Simulation summary

crystal; space group; system; theory; remark; isotropic ¹⁷⁷Hf hyperfine coupling a [MHz]; axial ¹⁷⁷Hf hyperfine coupling b (A∥ = a + 2b) [MHz]
HfO2; Pca2_1; (Y_Hf–F_O) defect complex, charge +1, spin 1/2, on the O site with 3 Hf at a mean 2.10 Å, about C1 symmetry, nucleus: Hf with 7 O at 2.04 to 2.22 Å, 2.17 Å from the atom with the most spin; DD-PBE0 on HSE06 geometries; "the electron may be partly the host's own; the isotropic part lacks core polarization"; -19.6; 0.68